r²SCAN gives Sc3RuIn3Sn2 [P-62m, no. 189] a Fermi-level DOS including spin-orbit effects of 0.24 per eV per atom. r²SCAN gives Ir7Sn4B3 [P63/m] a Fermi-level DOS including spin-orbit effects of 0.41 per eV per atom.